{"compound": "BiScO3", "space_group": "Pnma", "system": "-3% uniaxial strain along [100]", "method": "PBEsol", "remark": "doubtful", "hole mass (harmonic mean over directions) [m_e]": 1.843}
{"compound": "tetragonal CuMnO4Pb2", "space_group": "P4/mmm", "method": "PBE", "density [g/cm³]": 8.247, "mean distance to the nearest neighbour [Å]": 2.078, "lattice constant a [Å]": 3.811, "lattice constant c [Å]": 8.276, "mean distance from the Cu site to its 2 nearest neighbours [Å]": 1.824}
{"compound": "orthorhombic C4Fe13Lu4", "space_group": "Cmmm", "method": "PBE", "net moment [μB/atom]": 1.07}
{"compound": "InGaS2", "system": "sheet, +0.5% biaxial strain in its plane", "method": "optB86b-vdW", "remark": "doubtful", "electron affinity [eV]": 4.81}